Computed values

compound & space group & system & functional & remark & result \\
\hline
PdFe3(110) & #225 & - & RPA, on RPBE's structures & - & RPA adsorption energy of H -0.39 eV \\
Pd4SrNaSi4(001) & #123 & sites: 2 & RPA, on RPBE's structures & - & RPA adsorption energy of H -0.15 eV; adsorption energy of CO in the random phase approximation -0.07 eV; ΔE_H* − ΔE_CO* at the RPA level -0.09 eV \\
Li2PdAu & Fm-3m & (110) surface, sites: 2 & RPA, on RPBE's structures & relaxed again to a volume 8% larger than its try's & RPA adsorption energy of H -0.37 eV \\
Ti2CN(10-14) & #166 & sites: 1 & RPA, on RPBE's structures & - & RPA adsorption energy of H 0.20 eV \\
KCu4S3 & P4/mmm & (001) surface, sites: 1 & RPA, on RPBE's structures & relaxed again to a volume 9% larger than its try's & RPA adsorption energy of H 0.29 eV \\
PbNi2Pr2(010) & #65 & - & RPA, on RPBE's structures & - & RPA adsorption energy of H -0.60 eV; adsorption energy of CO in the random phase approximation -1.53 eV; ΔE_H* − ΔE_CO* at the RPA level 0.93 eV \\
NiHfH3(021) & #63 & sites: 1 & RPA, on RPBE's structures & - & RPA adsorption energy of H -0.15 eV \\
GaZnNi2(110) & #225 & sites: 1 & RPA, on RPBE's structures & - & RPA adsorption energy of H -0.52 eV; adsorption energy of CH3 in the random phase approximation 0.67 eV; ΔE_H* − ΔE_CH3* at the RPA level -1.19 eV \\
Ir3Fe2(0001) & #166 & - & RPA, on RPBE's structures & - & RPA adsorption energy of H -0.45 eV \\
Ga2Ni3GeSi3(0001) & #156 & sites: 2 & RPA, on RPBE's structures & - & RPA adsorption energy of H -0.18 eV; adsorption energy of CO in the random phase approximation -0.20 eV; ΔE_H* − ΔE_CO* at the RPA level 0.01 eV \\
AlPt2Si(101) & #31 & sites: 2 & RPA, on RPBE's structures & - & RPA adsorption energy of H -0.63 eV; adsorption energy of CO in the random phase approximation -0.46 eV; ΔE_H* − ΔE_CO* at the RPA level -0.17 eV \\
Al2ZnW(112) & #139 & sites: 1 & RPA, on RPBE's structures & - & RPA adsorption energy of H -0.61 eV \\
NiMgSi(001) & #129 & sites: 1 & RPA, on RPBE's structures & - & RPA adsorption energy of H -0.30 eV; adsorption energy of CO in the random phase approximation -0.38 eV; ΔE_H* − ΔE_CO* at the RPA level 0.07 eV \\
PtAlSi & F-43m & (111) surface, sites: 2 & RPA, on RPBE's structures & - & RPA adsorption energy of H -0.47 eV; adsorption energy of CO in the random phase approximation -0.51 eV; ΔE_H* − ΔE_CO* at the RPA level 0.04 eV \\
NbHf3O(100) & #221 & sites: 1 & RPA, on RPBE's structures & - & RPA adsorption energy of H -0.70 eV \\
GaCuPt2(111) & #123 & sites: 1 & RPA, on RPBE's structures & - & RPA adsorption energy of H -0.58 eV; RPA adsorption energy of S -1.19 eV; E_ads(H) − E_ads(S) (RPA) 0.61 eV \\
Nb3Mg2N5(010) & #12 & sites: 1 & RPA, on RPBE's structures & - & RPA adsorption energy of H -0.09 eV \\
Al3Ti4Si5(001) & #38 & sites: 1 & RPA, on RPBE's structures & - & RPA adsorption energy of H 0.26 eV \\
HfTiC2 & R-3m & (10-14) surface, sites: 1 & RPA, on RPBE's structures & - & RPA adsorption energy of H -0.50 eV; RPA adsorption energy of Cl -0.75 eV; E_ads(H) − E_ads(Cl) (RPA) 0.25 eV \\
L10 PtZn & P4/mmm & (101) surface, sites: 1 & RPA, on RPBE's structures & - & RPA adsorption energy of H -0.42 eV \\
Na2MgPd2 & I4/mmm & (001) surface, sites: 2 & RPA, on RPBE's structures & - & RPA adsorption energy of H -0.09 eV; adsorption energy of CO in the random phase approximation 0.03 eV; ΔE_H* − ΔE_CO* at the RPA level -0.13 eV \\
Mg2HfTiPd4Cd2 & C2/m & (100) surface, sites: 2 & RPA, on RPBE's structures & - & RPA adsorption energy of H -0.22 eV \\
BePd2Li2(001) & #139 & sites: 2 & RPA, on RPBE's structures & - & RPA adsorption energy of H -0.45 eV; adsorption energy of CO in the random phase approximation -0.10 eV; ΔE_H* − ΔE_CO* at the RPA level -0.35 eV \\
HfSiAs & P4/nmm & (001) surface, sites: 1 & RPA, on RPBE's structures & - & RPA adsorption energy of H -0.30 eV \\